First-principles data

[r2SCAN+rVV10] initially bare Si(111), with adatoms and rest atoms (2×2), after adsorbing 10.4 H per nm², removal of one surface atom as SiH3(g), 1.53 nm² cell (remark: not checked against measurements; a rebuilt layer, which a real surface needn't reach; an upper bound): removal energy (at the easiest site found, with any ligands taken from the surface) = 3.01 eV
[r2SCAN+rVV10] H-covered Cu(111) at a coverage of 27.3 H atoms/nm², starting from the clean surface, removal of one surface atom as Cu(g), 0.66 nm² cell (remark: not checked against measurements; a rebuilt layer, which a real surface needn't reach; an upper bound): removal energy (at the easiest site found, with any ligands taken from the surface) = 4.72 eV